First-principles data

We ran r²SCAN on Y3Co2Sn4 (space group C2/m) and found that its average Bader charge of Y is 1.58 e, its average Bader charge of Co is -0.47 e and its average Bader charge of Sn is -0.95 e.
When ScMg₂Sn₂ (space group Cmcm, #63) is calculated with r²SCAN, the average Bader charge of Sc is 1.40 e, the average Bader charge of Mg is 0.86 e and the average Bader charge of Sn is -1.56 e.
We ran r²SCAN on YRhO₃ (space group C2/c, #15) and found that its average Bader charge of Y is 2.24 e, its average Bader charge of Rh is 1.32 e and its average Bader charge of O is -1.19 e.
We ran r²SCAN on FeNi2Pt (space group I-4m2) and found that its average Bader charge of Fe is 0.73 e, its average Bader charge of Ni is 0.09 e and its average Bader charge of Pt is -0.91 e.
When Zr₂Co₆C (space group Fm-3m, #225) is calculated with r²SCAN, the average Bader charge of Zr is 1.58 e, the average Bader charge of Co is -0.34 e and the average Bader charge of C is -1.12 e.
When C14H12N4O4 (space group Pc) is calculated with r2SCAN+rVV10, the average Bader charge of C is 0.29 e, the average Bader charge of H is 0.19 e, the average Bader charge of O is -0.89 e and the average Bader charge of N is -0.69 e.
We ran r²SCAN on SrAuAl₂ (space group Cmcm, #63) and found that its average Bader charge of Sr is 1.35 e, its average Bader charge of Au is -3.30 e and its average Bader charge of Al is 0.98 e.
When pyroxmangite (MnSiO₃) (space group P-1, #2) is calculated with r2SCAN+U, the average Bader charge of Mn is 1.57 e, the average Bader charge of Si is 3.32 e and the average Bader charge of O is -1.63 e.